Calculated properties

the reaction SiF* + H* → HF* + Si* on Ru(0001) | harmonic transition-state theory on r2SCAN+rVV10//rev-vdW-DF2 (remark: the same calculation in rev-vdW-DF2 missed its lab check on barriers) | log10 k_fwd (s⁻¹ per site, unit coverages) at 200 °C: -13.9 | log10 k_fwd (s⁻¹ per site, unit coverages) at 300 °C: -9.1 | log10 k_fwd (s⁻¹ per site, unit coverages) at 400 °C: -5.7 | log10 of the reverse rate constant in s⁻¹ at 300 °C, per site at unit coverages: 9.2
the reaction NH* + O* → OH* + N* on Ni/Si-terminated NiSi(010) (axes b < a < c) | harmonic transition-state theory on optB88-vdW//rev-vdW-DF2 (remark: the same calculation in rev-vdW-DF2 missed its lab check on barriers) | log10 k_fwd (s⁻¹ per site, unit coverages) at 200 °C: -3.1 | log10 k_fwd (s⁻¹ per site, unit coverages) at 300 °C: -0.3 | log10 k_fwd (s⁻¹ per site, unit coverages) at 400 °C: 1.7 | log10 of the reverse rate constant in s⁻¹ at 300 °C, per site at unit coverages: 4.9
CH2C(O)CHC(CH2)O* → CH2C(O)CHC(CH)O* + H* on Mo(321) | harmonic transition-state theory on rev-vdW-DF2 (remark: this method missed its lab check on barriers) | log10 of the forward rate constant in s⁻¹ at 200 °C: 9.5 | log10 of the forward rate constant in s⁻¹ at 300 °C: 10.0 | log10 of the forward rate constant in s⁻¹ at 400 °C: 10.5 | log10 of the reverse rate constant in s⁻¹ at 300 °C, per site at unit coverages: 2.6
the reaction CCC* → C2* + C* on Rh(111) | harmonic transition-state theory on r2SCAN+rVV10//rev-vdW-DF2 (remark: the same calculation in rev-vdW-DF2 missed its lab check on barriers; the barrier may be too low, as DFT didn't follow the whole path; the slab's lower magnetic state isn't used) | log10 of the forward rate constant in s⁻¹ at 200 °C: 1.1 | log10 of the forward rate constant in s⁻¹ at 300 °C: 3.2 | log10 of the forward rate constant in s⁻¹ at 400 °C: 4.7 | log10 of the reverse rate constant in s⁻¹ at 300 °C, per site at unit coverages: -0.1
surface reaction SiCl3OCH3_ads → CH3O_ads + SiCl3_ads on NbSi2(10-12), Si termination | harmonic transition-state theory on RPBE//rev-vdW-DF2 (remark: DFT didn't follow the whole path; the reactant is unbound in this method, so this means little) | log10 of the forward rate constant in s⁻¹ at 200 °C: 2.3 | log10 of the forward rate constant in s⁻¹ at 300 °C: 3.8 | log10 of the forward rate constant in s⁻¹ at 400 °C: 4.9
Cl abstraction from SiCl2OCH(CH2N(CH3)2)(CH3)* by the Si-terminated NiSi2(111) surface to give SiClOCH(CH2N(CH3)2)(CH3)* and Cl* | harmonic transition-state theory on rev-vdW-DF2 (remark: this method missed its lab check on barriers) | log10 of the forward rate constant in s⁻¹ at 200 °C: 3.9 | log10 of the forward rate constant in s⁻¹ at 300 °C: 5.5 | log10 of the forward rate constant in s⁻¹ at 400 °C: 6.7 | log10 of the reverse rate constant in s⁻¹ at 300 °C, per site at unit coverages: 7.4
decomposition of adsorbed CCHCHCHC to adsorbed CHCHCHC and adsorbed atomic carbon on Al/Sc-terminated Al3Sc(111) | harmonic transition-state theory on rev-vdW-DF2 (remark: this method missed its lab check on barriers) | log10 of the forward rate constant in s⁻¹ at 200 °C: -0.2 | log10 of the forward rate constant in s⁻¹ at 300 °C: 2.1 | log10 of the forward rate constant in s⁻¹ at 400 °C: 3.7
CH2CHCH(ads) → CHCHCH(ads) + H(ads) on Al-terminated RuAl(100) | harmonic transition-state theory on optB88-vdW//rev-vdW-DF2 (remark: the same calculation in rev-vdW-DF2 missed its lab check on barriers) | log10 of the forward rate constant in s⁻¹ at 200 °C: 0.5 | log10 of the forward rate constant in s⁻¹ at 300 °C: 2.7 | log10 of the forward rate constant in s⁻¹ at 400 °C: 4.3 | log10 of the reverse rate constant in s⁻¹ at 300 °C, per site at unit coverages: 1.8